Formula	Method	In-C distance (reacting bond in the first reactant) [Å]	In-C Mayer bond order (reacting bond in the first reactant)	Hirshfeld charge on the In in the first reactant [e]	H-I distance (reacting bond in the second reactant) [Å]	H-I Mayer bond order (reacting bond in the second reactant)
gas-phase protolysis InCp + HI → InI + CpH	ωB97X-D3(BJ)	2.59	1.35	0.23	1.61	0.99